Computed values

| Crystal | Space group | Case | Theory | Remark | Result |
|---|---|---|---|---|---|
| reaction Ru(dmbd)* + O* → Ru(CH3C(CH)C(CH2)CH3)* + OH* on Ru(10-11) | - | dmbd: 2,3-dimethylbutadiene | r2SCAN+rVV10//rev-vdW-DF2 | the same calculation in rev-vdW-DF2 missed its lab check | ΔE‡ from the separately adsorbed reactants 1.69 eV |
| bare Mo(110) | - | reaction C3H9Si* + H2 → C3H10Si + H* at a full inhibitor layer of chlorotrimethylsilane (bound by SiMe3Cl → SiC3H9* + Cl*; 2.0 per nm²), 1.54 nm² cell | rev-vdW-DF2//r2SCAN+rVV10 | r2SCAN+rVV10 missed its lab check on layers' densities and losses; a barrierless path may exist; the products lie above the transition state; the saddle covers only an earlier part of the step | activation energy from the adsorbed state 0.20 eV; ΔE_TS (vs. separated reactants) 0.12 eV |
| *CCH2CH2C → *CCH2CHC + *H over Ir(111) | - | - | harmonic transition-state theory on rev-vdW-DF2 | this method missed its lab check on barriers | log10 k_f(200 °C) in s⁻¹ 3.7; log10 k_f(300 °C) in s⁻¹ 5.4; log10 k_f(400 °C) in s⁻¹ 6.5; log10 of the reverse reaction rate per site in s⁻¹ at unit coverages and 300 °C 6.8 |
| methylated amorphous SiO2 (a model of SiOCH), with 2.8 Si-CH3 and 1.4 OH per nm² | - | reaction Ru(chd)(CO)3 → Ru(chd)(CO)2* + CO (Ru(chd)(CO)3 = tricarbonyl(1,3-cyclohexadiene)ruthenium) at a full inhibitor layer of (dimethylamino)trimethylsilane (bound by SiMe3(NMe2) + H* → SiC3H9* + C2H7N; 0.7 per nm²), 1.45 nm² cell | r2SCAN+rVV10 | one patch of a glass that a learned potential made; the slab may have a lower form | reacting Ru···O separation at the transition state 2.81 angstrom; reacting Ru···C separation at the transition state 2.99 angstrom |
| gaseous SeF | - | - | PBE0-D3(BJ) | - | d_Se-F (central atom-ligand bond) 1.737 angstrom; intrinsic atomic orbital charge on the central Se 0.44 e; atoms-in-molecules (AIM) charge of the central Se atom 0.59 e |
| polar orthorhombic (Pca21) Hf0.5Zr0.5O2 with Ti on 6.25% of the cation sites | - | (111) film at -2% biaxial strain, one quasi-random Hf15Zr15Ti2O64 cell, single domain, axis 1 the long one and 3 along the polarization as counted from fluorite | r2SCAN+rVV10 | not checked against measurements | effective d33 of a film clamped by its substrate, along the film normal -2.69 pm/V |
| bare cubic TaN(100), distorted | - | O atom (bonded to O, and to Ta of the surface; one of 2 alike) of intact adsorbed O2, coverage 0.65 per nm² | r2SCAN ΔSCF on r2SCAN+rVV10 geometries | not checked against measurements; the thin slab distorts; the surface is metastable, as it has a lower form; the slab is probably too thin, so it may be 0.4 eV off; at best metastable, as a reacted form is lower | O 1s BE shift from O with 2 bonded H neighbors in H2O vapor (WF of the adsorbate-free surface added) -5.73 eV; O 1s binding-energy shift excluding final-state relaxation, with the pre-adsorption surface work function added (reference: O bonded to 2 H in gas-phase H2O) 0.29 eV; core-hole screening part of ΔE_B(O 1s) relative to O coordinated by 2 H in H2O(g), with the adsorbate-free work function Φ added -6.02 eV |
| B-doped wurtzite AlN with B on 4.17% of cation sites | - | zero external stress, single Al46B2N48 SQS cell, concerted ferroelectric switching via layered hexagonal geometry | LDA | not checked against measurements | ferroelectric switching barrier 223.7 meV per formula unit; energy of the switched state relative to the initial state, with the dopant sites unchanged 0.0 meV per formula unit |
| Rh(CH2CHCH2)(CO)2 adsorbed on Rh(111) | - | - | detailed balance with unit sticking on optB88-vdW//rev-vdW-DF2 | the same calculation in rev-vdW-DF2 missed its lab check on binding energies | log10(k_des/s⁻¹) at 200 °C -15.5; log10(k_des/s⁻¹) at 300 °C -9.7; log10(k_des/s⁻¹) at 400 °C -5.6 |
| amorphous In-Ga-Zn oxide (In:Ga:Zn = 1:1:2) | - | In atom (neighbours O at 2.09, 2.16, 2.18, 2.24 and 2.34 Å; H at 2.20 Å; nearest metal Zn at 2.91 Å; 2.09 Å from the defect) at an O vacancy holding one H (charge 0; as H on metal; the missing O was bonded to 1 In, 1 Ga and 2 Zn; nearest metals Zn at 1.9 Å, Ga at 2.0 Å, In at 2.1 Å, Zn at 2.3 Å and Zn at 3.4 Å) | r²SCAN | a learned potential made the glass; it may ionize in a larger cell; this form is never the stable one in HSE06 | s-orbital spin population in the atom's PAW sphere 0.003 electrons; α minus β p-electron population in the atom's PAW sphere 0.002 electrons; net spin of d character in the atom's projector augmented-wave sphere 0.001 electrons |
| sublimation 2 Sm(C2H12B2N)3(s) → Sm2B12C12H72N6(g) (C2H12B2N has SMILES [BH3-][N+]([BH3-])(C)C) | - | chain structure, P21/c, Z = 4 (primitive cell) | rev-vdW-DF2 | this method missed its lab check on differences between like compounds; this functional's sublimation energies depend on the pseudopotentials | energy of sublimation in the static-lattice approximation 214.2 kJ/mol; sublimation enthalpy at 298 K from the static energy with a −2RT correction 209.2 kJ/mol |
| bare NiSi(010), in the setting Pnma, whose b is the shortest axis | - | Br atom (bonded to Si of the surface) of reacted HBr (split into Br (on Si) and H (on Si)), coverage 0.89 per nm² | r2SCAN ΔSCF on r2SCAN+rVV10 geometries | not checked against measurements; the thin slab distorts; the surface is metastable, as it has a lower form; other products may be lower | ΔBE(Br 3d5/2) vs. Br bonded to H in HBr(g) (adsorbate-free surface work function Φ added) -3.82 eV; initial-state contribution to the Br 3d5/2 core-level shift relative to Br bonded to H in gas-phase HBr, with the work function of the adsorbate-free surface added -0.32 eV; electronic relaxation part of the work-function-corrected bromine 3d5/2 XPS shift vs. Br attached to H in HBr vapour (Φ of the adsorbate-free surface added) -3.50 eV |
| HfO2 on the In-terminated (001) face of InAs | - | O atom (bonded to 1 Hf at 2.00 Å and 2 In at 2.18 to 2.29 Å; 0.3 Å into the InAs from the interface) in a stack | HSE06 | one small model of the interface | IAO-derived net atomic charge q(O) in the ground state -0.82 e |
| gas-phase dissociation Ge(allyl)2 → Ge(allyl) + allyl | - | - | PBE0-D3(BJ)//ωB97X-D3(BJ) | not checked against measurements | bond dissociation energy at 0 K 1.93 eV |
| diamond cubic Si | Fd-3m | C on Si's site next to interstitial F, charge -1, atom: F with 2 Si at 1.89 to 2.01 Å, part of the defect | HSE06 ΔSCF on r2SCAN geometries | such values missed their lab check, which had only other elements; one k-point can split like atoms by about 0.3 eV | F 1s core-level binding energy shift relative to interstitial F in charge state +1 -3.82 eV |
| a-InGaZnO (In:Ga:Zn = 1:1:4) | - | Zn atom (bonded to 4 O; 3.19 Å from the defect) at an O vacancy holding one H (charge -1; as H on metal; the missing O was bonded to 4 Zn; nearest metals Zn at 1.1 Å, Zn at 1.6 Å, Zn at 2.2 Å, Zn at 3.2 Å and Zn at 3.3 Å) | r²SCAN | not checked against measurements; a learned potential made the glass; metals trap two of the electrons, and in HSE06 such forms are almost never as stable as charge +1; includes a lasting rearrangement of the glass; without the cell's charged background, about 0.2 eV higher per unit of positive charge; with the core hole its sign may differ | initial-state Zn 1s core-level binding energy shift relative to the Zn average in the defect-free film -0.07 eV; initial-state ΔBE(Zn 1s) vs. the same atom without the defect 0.16 eV |
| wurtzite AlN with In on 33.3% of the cation sites | - | (0001) film at -1% biaxial strain, one quasi-random Al32In16N48 cell | r2SCAN+rVV10 | - | effective coordination number of aluminum 4.0; average length of bonds to Al 1.899 angstrom; effective coordination number of indium 4.0; average length of bonds to In 2.118 angstrom; effective coordination number of nitrogen 3.7; average length of bonds to N 1.942 angstrom |
| borophosphosilicate glass with three B and two P to 14 Si (modelled as Si28B6P4O75) | - | reaction Si-O + HF → Si-F + H-O of one molecule with one Si-O bond, at one 1.61 Å bond picked as typical, with the attacked Si bonded to 4 O, and the leaving O to 2 Si at an angle of 137° to the bond, in the product | r2SCAN+rVV10 | the glass is a bond-switching model | QTAIM charge of the attacked Si center 3.27 e; Bader charge of the leaving oxygen -1.45 e; Bader charge on the F atom of the molecule -0.85 e; transferred-H Bader charge 0.65 e |
| a-InGaZnO4 at a low density of 5.24 g/cm³ | - | Zn atom (neighbours O at 1.90 and 2.03 Å; H at 1.57 and 1.91 Å; nearest metal Ga at 3.01 Å; 1.57 Å from the defect) at an O vacancy holding two H (charge 0; as two H on metals; the missing O was bonded to 1 In, 1 Ga and 1 Zn; nearest metals Ga at 1.7 Å, Zn at 1.8 Å, In at 2.7 Å, Zn at 2.8 Å and In at 3.5 Å) | r2SCAN ΔSCF | not checked against measurements; a learned potential made the glass | E_B(Zn 2p) − ⟨E_B(Zn 2p, defect-free film)⟩ 0.14 eV |
| wurtzite ZnO | - | substitutional Li impurity at the Zn site (Li_Zn), defects of charge -1 at 1×10²⁰ cm⁻³, no scattering by free electrons or holes, mean over crystal directions | PBEsol (partly with r2SCAN force constants) + T-matrix and Boltzmann transport | the same calculation in r2SCAN missed its lab check on dopants that give free carriers | phonon thermal conductivity at 300 K with the defect's mass mismatch but unchanged force constants 41.0 W/(m K) |
| amorphous Al2O3 film surface with an areal OH density of 7.2/nm² | - | reaction [C4H10O3Si]H* + MoO2Cl2 → [C4H10O3Si]MoO2Cl* + HCl at a full inhibitor layer of butyltrihydroxysilane (bound by Si(nBu)(OH)3 + OH* → SiC4H11O3* + H2O; 3.6 per nm²), less one molecule per cell,, 1.11 nm² surface unit cell | rev-vdW-DF2//r2SCAN+rVV10 | not checked against measurements; an unconfirmed saddle; one patch of a glass that a learned potential made; the reference layer relaxed to a lower form; the slab has a lower form | ΔE_TS (vs. separated reactants) 0.25 eV; activation energy from the adsorbed state 1.08 eV |
| amorphous TiO2 film surface with an areal OH density of 4.1/nm² | - | reaction O-[C3H9Si]* + HfCl4 → O-HfCl3* + [C3H9Si]Cl at a full inhibitor layer of (dimethylamino)trimethylsilane (bound by SiMe3(NMe2) + H* → SiC3H9* + C2H7N; 3.4 per nm²), 1.46 nm² surface unit cell | optB88-vdW//r2SCAN+rVV10 | not checked against measurements; one patch of a glass that a learned potential made; the top may be a constrained point on the way into the layer | ΔE_TS (vs. separated reactants) -0.12 eV |
| SiO2 on the (001) surface of relaxed Si0.25Ge0.75 | - | Ge atom (bonded to 1 Si at 2.40 Å and 3 Ge at 2.44 to 2.45 Å; 9.0 Å into the Si0.25Ge0.75 from the interface) in a stack | HSE06 ΔSCF | atoms' shifts narrowly missed their lab check; one small model of the interface; the alloy is an ordered stand-in | ΔBE(Ge 2p) vs. the Si0.25Ge0.75 interior mean -0.01 eV |
| aqueous cleavage of the Si-O bond of Si(OH)3-OCH3 (a cluster model of deposited SiO2) by water | - | in neat water with 3 additional explicit waters, associative route | ωB97M-V/SMD//B3LYP-D4 | this method missed its lab check | ΔE_el(separated reactants → product complex) -46.5 kJ/mol |
| aqueous cleavage of the Si-O bond of Si(OH)2-O in the ring Si(OH)2O(Si(OH)2O)3 (a cluster model of SiO2) by acid hydrolysis with H3O⁺ | - | 3 additional explicit water molecules, 1 M etchant, associative mechanism | r2SCAN-D4/SMD//B3LYP-D4 | this method missed its lab check; in ωB97M-V/SMD it lies below a neighboring minimum, so is no barrier from that side; probably too high, as the hydronium must stay beside the bond | first transition-state free energy referenced to the reactants at infinite separation (silicon–oxygen bond formation, 25 °C) 62.4 kJ/mol; G(TS2) − G(separated reactants) for H transfer at 25 °C 70.7 kJ/mol |
| cubic BN | - | substitutional Mg impurity at the B site (Mg_B), [defect] = 1×10²⁰ cm⁻³, q = -1, ignoring scattering from mobile carriers | r2SCAN + T-matrix and Boltzmann transport | this method missed its lab check on dopants that give free carriers; the defect's scattering is probably a little low | average rate of phonon scattering by defects at 3 THz from bond-stiffness changes alone 0.17 ns⁻¹; average rate of phonon scattering by defects at 4 THz from bond-stiffness changes alone 0.58 ns⁻¹; average rate of phonon scattering by defects at 6 THz from bond-stiffness changes alone 3.7 ns⁻¹; average rate of phonon scattering by defects at 8 THz from bond-stiffness changes alone 19 ns⁻¹; average rate of phonon scattering by defects at 12 THz from bond-stiffness changes alone 230 ns⁻¹; average rate of phonon scattering by defects at 16 THz from bond-stiffness changes alone 130 ns⁻¹ |
| PCl2Br → PClBr + Cl (gas phase) | - | - | ωB97M-V//ωB97X-D3(BJ) | not checked against measurements | bond dissociation energy at 0 K 3.29 eV |
| unsupported 5-cation-layer ZrO2 (111) slab cleaved from the monoclinic P21/c phase | - | 4 HF adsorbed on each surface per 49 Å² cell | r2SCAN+rVV10 | not checked against measurements | average bond length of surface F bonded to 1 cation 2.00 angstrom; mean Bader charge on surface fluorine atoms coordinated to 1 cation -0.74 e; average bond length of 2-fold coordinated surface F 2.09 angstrom; average Bader charge of surface F_2c -0.78 e; average bond length of 3-fold coordinated surface O 2.08 angstrom; average Bader charge of surface O_3c -1.29 e |
| O-deficient t-ZrO2 (P42/nmc) with 6.25% of O sites vacant and uncompensated | - | fully relaxed Zr32O60 supercell | r2SCAN+rVV10 | this method missed its lab check | relative energy (polar Pca2_1 phase = 0) 4.0 meV per formula unit |
| the gas-phase ion-pair formation e⁻ + InCl(OEt) → In(OEt)⁺ + Cl⁻ + e⁻ | - | - | CCSD(T)//ωB97X-D3(BJ) | not checked against measurements | thermodynamic threshold (T = 0 K) 6.76 eV |
| splitting of RuCl(CO)* into RuCl* and CO* on the aluminum-terminated (100) face of RuAl already carrying 5.6 adsorbed iodine atoms per square nanometer | - | 1.07 nm² surface supercell | harmonic transition-state theory on RPBE//rev-vdW-DF2 | the surface itself rearranges; the barrier may be too high, as the path starts above the reactants' lowest state; the saddle has no imaginary mode on a rigid slab | log10 of the reverse reaction rate per site in s⁻¹ at unit coverages and 300 °C 5.7 |
| vacancy of oxygen at the 180-degree domain wall on (010) in polar orthorhombic (Pca21) HfO2 | - | DW: locally Pbca (tetragonal pattern inverted, polar layers in register), charge: +2, defect position in nonpolar parent cell: (0.25, 0.25, 0.25), site: 4-fold O, DW area per defect: 53 Å² | LDA on r2SCAN+rVV10 geometries | not checked against measurements; uncorrected for its images' field, which can attract the wall | magnitude of ΔE between the domains on either side of the wall 0.001 eV |